DFT results

compound; space group; system; method; remark; result
germanium-I; -; substitutional Ru, at the measured lattice, charge -1, spin 1/2, about C3v symmetry, nucleus: Ge with 1 Ru at 2.37 Å and 3 Ge at 2.45 Å, 2.37 Å from the atom with the most spin; HSE06; sensitive to the k-mesh; "spin-up minus spin-down electron count in the atom's Voronoi cell 0.083 electrons; Ns↑ − Ns↓ in the atom's PAW sphere 0.012 electrons; atomic p spin population ρp (PAW sphere) 0.022 electrons"
reaction Rh(hfac)(CO)2* → Rh(CO)2* + hfac* on Rh(211) precovered with 5.6 Al per nm²; -; 1.78 nm² cell, hfac: hexafluoroacetylacetonate; harmonic transition-state theory on rev-vdW-DF2; "this method missed its lab check on clean surfaces' barriers; may be too fast, as any rise to the separated fragments isn't counted; DFT didn't follow the whole path"; base-10 logarithm of the reactive sticking coefficient at 300 °C 0.0
non-crystalline Ga-Zn oxide of metal composition Ga:Zn = 1:1; -; "Zn atom (bonded to 5 O; to 4 O without the defect; 2.38 Å from the defect) at interstitial H (charge -1; as a hydroxyl; nearest metals Zn at 2.4 Å, Zn at 2.5 Å, Ga at 2.6 Å, Ga at 2.8 Å and Zn at 3.0 Å)"; r²SCAN; "such values missed their lab check; a learned potential made the glass; metals trap two of the electrons; includes a lasting rearrangement of the glass"; "⁶⁷Zn quadrupole coupling C_Q (eQV_zz/h) -21.3 MHz; EFG asymmetry parameter η 0.66"
N on O's site near the interface of amorphous HfO2 on amorphous InGaZn4O7; -; 1.7 Å into the amorphous HfO2 from interface 2, at a site bonded to 3 Hf; HSE06; "one site in one model; includes a wider rearrangement of the stack; not converged with the cell's size; this method missed its lab check; includes rebonding"; total mass-weighted displacement, +5/-1 44.2 amu^½ Å
wurtzite AlN; P63mc; Ge on Al's site next to O on N's site, charge -1, spin 1/2, about C1 symmetry, nucleus: Al with 1 O at 1.84 Å and 3 N at 1.90 to 1.96 Å, 2.77 Å from the atom with the most spin; DD-PBE0 on HSE06 geometries; "this charge is never the stable one; the sign means little, as η is near 1"; ²⁷Al quadrupolar coupling constant -3.44 MHz
reaction Ni(CH2CHCH2)(Cp)* → Ni(CH2CHCH)(Cp)* + H* on Ni/Si-terminated NiSi(010) (axes b < a < c); -; -; harmonic transition-state theory on rev-vdW-DF2; "this method missed its lab check on barriers; an adsorbate's ring lies on the surface, and has nearly left its metal"; log10 of the backward rate constant in site⁻¹ s⁻¹ at 300 °C and unit coverages 1.0
monoclinic hafnium dioxide; P2_1/c, #14; complex formed by a C dopant on an O site and a S dopant on an O site, charge +1, spin 1/2, on the O site with 3 Hf at a mean 2.08 Å and the O site with 3 Hf at a mean 2.08 Å, about C1 symmetry, nucleus: S with 1 C at 1.72 Å and 4 Hf at 2.42 to 3.06 Å, part of the defect, 1.72 Å from the atom with the most spin; HSE06; the isotropic part lacks core polarization; "³³S Fermi contact hyperfine coupling -4.44 MHz; ³³S axial hyperfine coupling constant b (where A∥ = a + 2b) 10.3 MHz"
hydroxyl-covered wurtzite-type ZnO(0001) bearing 5.6 bridge-bonded OH groups per square nanometer; -; "Al atom (in C2H6Al; bonded to 2 C, and to 2 O of the surface) of reacted AlMe3 (split into C2H6Al (on O) and CH3 (on Zn)), coverage 0.92 × 10¹⁴ cm⁻²"; PBEsol ΔSCF on r2SCAN+rVV10 geometries; "its lab check passed, but had no case like this; the slab has an unscreened polarization field; the slab's own field lowers the top's lines by roughly 0.2 eV against the substrate's; its calibration, in a metal, may not carry over; other products may be lower"; Al 2p3/2 binding energy (referenced to the vacuum level of the adsorbate-free surface, calibrated to one measured line) 76.05 eV
In-Ga-Zn oxide (amorphous, 3:1:1 metal atomic ratio); -; "H atom (of a hydroxyl; nearest O at 0.981 and 1.93 Å; its O has Ga at 1.96 Å (which has 6 O), In at 2.14 Å (5 O)) at an O vacancy holding two H (charge +2; as one H on metal and a hydroxyl; the missing O was bonded to 2 In and 1 Ga; nearest metals Ga at 1.7 Å, In at 2.3 Å, In at 2.9 Å, In at 3.3 Å and Zn at 3.4 Å)"; r²SCAN; "such values missed their lab check, which had only other elements; a learned potential made the glass; includes a lasting rearrangement of the glass"; "²H quadrupole coupling constant C_Q 0.243 MHz; EFG asymmetry parameter η 0.11"
ferroelectric o-phase (Pca21) Hf0.5Zr0.5O2 (001) layer between two grounded Ta-terminated TaN (111) contacts; -; 8 cation planes, ordered alloy model, TaN in the rock-salt structure strained to fit the film, abrupt interfaces with a single polar domain, P counted from cubic fluorite, 1/2 O taken out for each outermost cation at the top interface, polarized toward the top interface; r2SCAN+rVV10; "not checked against measurements; an electrode reconstructed; an electrode reconstructed in the reference capacitor"; n-type Schottky barrier shift at the top interface with respect to the stoichiometric case -1.29 eV
gas-phase ligand-exchange reaction WH(O)2Cl + AlH3 → WH2(O)2 + AlH2Cl; -; -; ωB97M-V//ωB97X-D3(BJ); not checked against measurements; relative enthalpy ΔH of the singlet TS in step 1 of 2 at 298 K (separated reactants as zero) -89.7 kJ mol⁻¹
hydroxyl-covered (0001) face of alpha-Al2O3 with 15.3 bridged OH groups/nm²; -; band of the O-H stretch of OH bonded to two Al (2 modes per cell) at the reacting site after the step O-SiMe3* + ZnEt2 → O-ZnEt* + SiMe3Et (earlier: SiMe3(NMe2) binds at O-H and loses NMe2 as HNMe2), A_cell = 1.4 nm²; r2SCAN+rVV10; "such values missed their lab check in r2SCAN+rVV10; the product may have lower forms"; "harmonic wavenumber of the lowest mode in the band 3858 cm-1; harmonic frequency ω of the band's highest-frequency mode 3876 cm-1; harmonic wavenumber for polarization perpendicular to the surface 3868 cm-1; harmonic IR band position for light polarized parallel to the surface 3873 cm-1"
Cu2Al3; P-3m1; free-standing 1.06 nm diameter [2-1-10] nanowire, 25 atoms per repeat, as Al15Cu10, 300 K, current along the wire; r²SCAN; "not checked against measurements; magnetic here, unlike the bulk, perhaps spuriously; not relaxed again in its lowest spin state; another spin state competes"; "ballistic conductance Gb 7.24 G₀; ballistic conductance per unit area 0.634 ×10¹⁵ S/m²; ballistic conductance per unit area relative to bulk 1.16; ratio of electrical conductivity to that of the bulk for a common constant relaxation time 0.874; relative contribution of the higher-conductance spin channel to the ballistic conductance 53 %"
the first transition state in the aqueous cleavage of the Si-N bond of Si(NH2)F2-NHSiH3 (a cluster model of silicon nitride) by F⁻ with NH4⁺; -; "3 further explicit waters, etchant at 1 mol/L, its parts already together, associative path; at this point: Si-F forms"; ωB97M-V/SMD//B3LYP-D4; the vibrations don't confirm a saddle; "bond order (Wiberg) of the Si–N linkage to the departing fragment 0.81; IAO atomic charge at the Si centre 1.95 e; IAO atomic charge on the departing N atom -1.20 e; Si-F WBO (bond being formed) 0.07"
non-crystalline In-Ga oxide of metal composition In:Ga = 1:5; -; "O atom (bonded to 4 Ga; 3.61 Å from the defect) at an O vacancy holding two H (charge 0; as two H on metals; the missing O was bonded to 3 Ga; nearest metals Ga at 1.9 Å, Ga at 1.9 Å, Ga at 2.1 Å, Ga at 3.1 Å and Ga at 3.6 Å)"; HSE06 on r2SCAN geometries; "such values missed their lab check; a learned potential made the glass"; ¹⁷O quadrupole coupling constant (C_Q) -3.22 MHz
Re(0001) at a terrace loading of 3.8 Br/nm²; -; etch step *ReBr3 + *Br → ReBr4(g) (the Re is an adatom, and takes Br from the terrace), A = 1.05 nm² per surface cell; rev-vdW-DF2//r2SCAN+rVV10; "not checked against measurements; other bonds change too; the open-shell product is less sure"; "reaction energy including product desorption 5.76 eV; energy change on desorption of the gaseous product 5.74 eV"